DFT results

r2SCAN+rVV10 gives the RhTaO<sub>4</sub> (001) surface in P2/c (thickness t = 7.7 Å) an E<sub>vac</sub> − E<sub>CBM</sub> of 5.62 eV.